Simulation summary

Within ωB97X-D3(BJ), gaseous Cu(nacnac)(C2H4) (name: (N,N'-dimethyl-2,4-pentanediiminato)(ethylene)copper) is found to have a centre-to-ligand Cu–N distance of 1.934 angstrom, a centre-to-ligand Cu–C distance of 2.003 angstrom, a C2H4-Cu-N angle of 129 degrees and a N–Cu–N interatomic angle of 101 °.